Computed values

When Pca2₁ Hf$_{0.5}$Zr$_{0.5}$O$_{2}$ with Ge on 6.25% and Ti on 6.25% of the cation sites (fully relaxed, one Hf$_{14}$Zr$_{14}$Ge$_{2}$Ti$_{2}$O$_{64}$ SQS, lowest unconstrained polarization switching pathway found for 32 f.u.) is calculated with r2SCAN+rVV10 (remark: the saddle is unconfirmed), the volume per cation site (at the transition state) is 33.48 Å³ and the calculated band gap (at the transition state) is 3.53 eV.

When Sb replacing Y (SbY) in bixbyite Y$_{2}$O$_{3}$ (charge -3, spin 1/2, on the Y site with 6 O at a mean 2.28 Å, about C2 symmetry, nucleus: O with 4 Y at 2.19 to 2.33 Å, 3.73 Å from the atom with the most spin, mean of 2 alike) is calculated with HSE06 hybrid DFT (remark: this charge is never the stable one), the principal ¹⁷O hyperfine value (smallest in size) is -11.4 MHz, the principal ¹⁷O hyperfine value (middle in size) is -11.6 MHz, the principal ¹⁷O hyperfine value (largest in size) is -23.5 MHz and the core-polarization part of the isotropic ¹⁷O hyperfine coupling is 3.07 MHz.

We ran HSE06 (relaxed in HSE06) on interstitial H in amorphous In-Y oxide (In:Y = 5:1) (12 sampled sites that can trap electrons, Fermi level at the conduction band minimum) (remark: a learned potential made the glass; not checked against measurements) and found that its share of sites whose stable charge is +1 is 100 %.

We ran HSE06 (partly with r2SCAN force constants) + T-matrix and Boltzmann transport on Fe on Si's site in 3C-SiC in F-43m (charge +2, 2 unpaired electrons, no free-carrier scattering, 1e20 defects/cm³) (remark: the same calculation in r2SCAN missed its lab check on dopants that give free carriers; leaves out scattering by the defect's spin or reorientation; may not be converged in the phonon mesh; from a small supercell, whose images affect the defect strongly) and found that its lattice thermal conductivity at 300 K (with only the defect's mass change) is 337 W/(m K).

We ran r2SCAN with HSE06 band edges on Pt replacing Zr (PtZr) in ordered Hf$_{0.5}$Zr$_{0.5}$O$_{2}$ in P2$_{1}$ (alloy with ordered site occupancies) (remark: such peaks were too low in GaN) and found that its emission peak if radiative (electron capture at charge 0) is 1.26 eV.

When a short-circuited Mo(110)/ZrO$_{2}$(001)/Mo(110) capacitor with a polar Pca2_1 film (8 cation planes thick, bcc Mo strained to fit the film, abrupt single-domain model, polarization counted from cubic fluorite, with 1/2 O removed and 1/2 F added for each outermost cation at its top interface, polarized away from the top interface) is calculated with RPBE on r2SCAN+rVV10 geometries (remark: the same calculation in HSE06 missed its lab check), the electron barrier (interface that the polarization points away from) is 1.22 eV, the electron barrier (interface that the polarization points toward) is 1.26 eV, the hole barrier (interface that the polarization points away from) is 2.73 eV and the hole barrier (interface that the polarization points toward) is 2.70 eV.

When polar orthorhombic (Pca21) Hf0.5Zr0.5O2 with Ba on 3.12% of the cation sites and compensating vacancies on 1.56% of the O sites ((111) film at -2% biaxial strain, one quasi-random Zr16Hf15BaO63 cell, uniform polarization reversal with oxygen crossing the cation planes, through Pbcm) is calculated with r2SCAN+rVV10, the volume per cation site (at the transition state) is 32.60 Å³ and the calculated band gap (at the transition state) is 4.13 eV.

We ran RPBE//r2SCAN+rVV10 on the reaction O-H* + O-Zr(OH)3* → (O)2Zr(OH)2* + H2O (condensation; following O-H* + ZrCl4 → O-ZrCl3* + HCl and then O-ZrCl3* + H2O → O-ZrCl2(OH)* + HCl and then O-ZrCl2(OH)* + H2O → O-ZrCl(OH)2* + HCl and then O-ZrCl(OH)2* + H2O → O-Zr(OH)3* + HCl; the grafted Zr is bonded to two O and one OH of the surface) on hydroxylated m-HfO$_{2}$(-111) (2.3 terminal OH nm⁻², 2.3 bridging OH nm⁻²) (slab model with a 1.31 nm² lateral cell) (remark: not checked against measurements) and found that its activation barrier is 0.99 eV, its reverse barrier (from the adsorbed products) is 0.12 eV and its overall barrier (largest rise from any state to a later one, desorption included) is 1.68 eV.

When an interstitial Ir in OSG (SiCOH) (a quarter of bridging linkages CH$_{2}$) (net charge -1, mean of per-cell minimum-energy sites) is calculated with r2SCAN meta-GGA (remark: the glass is a bond-switching model), the Bader charge of Ir is -1.12 e and the net spin moment is 0.0 μB.

When a Ga atom (bonded to 4 O; 3.52 Å from the defect) at an O vacancy (charge 0; the missing O was bonded to 1 Ga and 3 Zn; nearest metals Zn at 1.7 Å, Zn at 1.8 Å, Zn at 1.9 Å, Ga at 3.0 Å and Zn at 3.2 Å) in amorphous Ga-Zn oxide (Ga:Zn = 1:2) is calculated with LAK on r2SCAN geometries (remark: such values missed their lab check; a learned potential made the glass; includes a lasting rearrangement of the glass), the quadrupole coupling C_Q of ⁷¹Ga is 11.0 MHz.

When a bilayer of GaSe-type Ga2SSe (Se-Ga-Ga-S from the bottom) on GaS midway between AbbA BaaB and AbbA CbbC stacking (stacking sequence read from the bottom up, capital letters denote anions, lattice-matched by strain) is calculated with HSE06-D3(BJ) on r2SCAN+rVV10 geometries (remark: not checked against measurements; sensitive to the layer spacing, which this method didn't relax), the energy relative to AbbA BaaB stacking is 19.24 meV per unit cell.

We ran RPBE//r2SCAN+rVV10 on the ligand transfer F* + BCl3 → Cl* + BFCl2, which hands Cl to a top La atom (originally bonded to 9 F; already with 2 Cl in place of as many F) on (0001) surface of LaF$_{3}$ (periodic surface cell, 1.33 nm² in area) (remark: not checked against measurements; other bonds change too) and found that its reaction energy (from the most strongly bound state found to the separated products) is 0.07 eV.

We ran LAK on r2SCAN geometries on an In atom (bonded to 6 O at 2.18 to 2.36 Å) in amorphous In-Ga oxide (In:Ga = 3:1) (defect-free, quenched sample 8) (remark: such values missed their lab check, which had only other elements; a learned potential made the glass) and found that its quadrupole coupling C_Q of ¹¹⁵In is -132 MHz.

When the gas-phase oxidative addition of SiH$_{2}$Cl$_{2}$ to Ir(Me-amd)(CO)$_{2}$, giving Ir(Me-amd)(SiH$_{2}$Cl)Cl(CO)$_{2}$ (Me-amd: N,N'-dimethylacetamidinate) is calculated with PBE0-D3(BJ)//ωB97X-D3(BJ) (remark: the same calculation in ωB97M-V missed its lab check on activation energies), the activation enthalpy at 298 K (from separated reactants, singlet path) is 59.3 kJ/mol.

We ran harmonic transition-state theory on optB88-vdW//rev-vdW-DF2 on the reaction HF* → F* + H* on Si-terminated IrSi(011) (axes b < a < c) precovered with 10.2 F per nm² (1.57 nm² cell) (remark: the same calculation in rev-vdW-DF2 missed its lab check on clean surfaces' barriers; the layer has a lower arrangement that the search missed; the surface itself rearranges; counts from the reactant's rearranged layer; the search may have missed a lower arrangement of the layer; may include a further rebuilding of the surface) and found that its log10 of the reaction probability per collision from the gas (300 °C, if the layer doesn't block it) is -6.7.

When the gas-phase protolysis Ti(N(CH3)2)3Cp + HCOOH → Ti(N(CH3)2)2(HCOO)Cp + HN(CH3)2 is calculated with ωB97X-D3(BJ), the Ti-O distance (new bond in the first product) is 2.19 Å, the Ti-O Mayer bond order (new bond in the first product) is 1.03, the Hirshfeld charge on the Ti in the first product is 0.43 e, the H-N distance (new bond in the second product) is 1.01 Å and the H-N Mayer bond order (new bond in the second product) is 0.98.

We ran RPBE on r2SCAN+rVV10 geometries on a short-circuited W(110)/Hf$_{0.5}$Zr$_{0.5}$O$_{2}$(001)/W(110) capacitor with a polar Pca2_1 film (8-cation-layer film, cation-ordered, strained bcc W electrodes matching the film, abrupt single domain, cubic fluorite taken as zero polarization, Mo in place of W in the top electrode's first plane, the top interface at the head of P) (remark: the same calculation in HSE06 missed its lab check) and found that its electron barrier (interface that the polarization points away from) is 1.33 eV, its electron barrier (interface that the polarization points toward) is 1.44 eV, its hole barrier (interface that the polarization points away from) is 2.83 eV and its hole barrier (interface that the polarization points toward) is 2.73 eV.

We ran B3LYP-D4/C-PCM on the first transition state in the aqueous oxidation of the Si-Ge bond of SiH(GeH3)(OH)-GeH3 (a cluster model of SiGe) by H2O2 with F⁻ (3 further explicit waters, etchant at 1 mol/L, its parts already together, multistep oxidation; at this point: Si-O forms and H transfer) and found that its Si-Ge distance (bond to the leaving group) is 2.404 Å, its magnitude of the imaginary frequency is 128 cm-1, its Si-O distance (forming bond) is 2.192 Å and its angle between the forming bond and the bond to the leaving group is 82 degrees.

We ran LAK on r2SCAN geometries on an O atom (bonded to 3 Ga at 1.87 to 1.89 Å) in amorphous In-Ga oxide (In:Ga = 1:5) (defect-free, quenched sample 3) (remark: such values missed their lab check; a learned potential made the glass) and found that its quadrupole coupling C_Q of ¹⁷O is 5.77 MHz.

When O-deficient site (V_O) with added N close to the a-SiO$_{2}$/a-InGaZnO$_{4}$ interface (a-SiO$_{2}$ side of interface 1, d = 0.3 Å) is calculated with r2SCAN meta-GGA (remark: one site in one model; the passivant doesn't stay bonded at the defect; includes a wider rearrangement of the stack; an unsure charge correction; its depth differs with its charge; the same calculation in HSE06 missed its lab check), the transition level above valence band of amorphous InGaZnO4 (+5/+1) is 0.83 eV.

When the elementary step CH$_{3}$CH$_{2}$I* → CH$_{2}$CH$_{2}$I* + H* on CH$_{2}$CHCHCH$_{2}$-covered Ru(0001) with 2.0 preadsorbed CH$_{2}$CHCHCH$_{2}$ per nm² (slab area 1.02 × 10⁻¹⁴ cm² per cell) is calculated with rev-vdW-DF2 (remark: this method missed its lab check on clean surfaces' barriers; any barrier to entering the layer is left out; the saddle is mainly another motion than the bond's breaking; further bonds break past the saddle; the top lies below the separated reactants or products), the energy of the transition state relative to the gas-phase reactant is -1.07 eV.

When the reaction Pt(MeCp)(CH3)3(g) + 41/2 O3(g) → Pt(s) + 9 CO2(g) + 11/2 H2(g) + 41/2 O2(g) + 5/2 H2O(g) is calculated with rev-vdW-DF2 (remark: this method missed its lab check, putting depositions too far uphill), the electronic reaction energy is -68.56 eV, the reaction free energy with each gas at 1 bar (200 °C) is -79.34 eV, the reaction free energy with each gas at 1 bar (300 °C) is -81.47 eV and the reaction free energy with each gas at 1 bar (400 °C) is -83.56 eV.

When K on Hf's site in HfSiO4 in I41/amd is calculated with r2SCAN with HSE06 band edges + a polaron self-interaction correction (remark: a charge may not be stable; the host's gap may be too narrow; the carriers probably lie mostly on the host's atoms), the transition level above valence band (+1/-2) is 0.67 eV and the transition level below conduction band (+1/-2) is 6.57 eV.

We ran r2SCAN meta-GGA on Sb on C's site in Ta2AlC in P63/mmc and found that its magnetic moment of Sb is 0 μB, its relaxation volume is 24.9 Å³, its shortest Sb-Ta distance is 2.51 Å and its shortest Sb-C distance is 3.09 Å.